First-principles data

gaseous Si(NEt2)2, name: bis(diethylamido)silicon; r2SCAN-D4//ωB97X-D3(BJ) (remark: not checked against measurements); vertical ionization energy: 7.09 eV; adiabatic ionization energy: 6.83 eV
gaseous CuCp(SMe2), name: (cyclopentadienyl)(dimethyl sulfide)copper; PBE0-D3(BJ)//ωB97X-D3(BJ) (remark: not checked against measurements; the double hybrid and the other functionals disagree); vertical ionization energy: 6.86 eV; anion vertical detachment energy (the anion is in loosely held pieces): 2.68 eV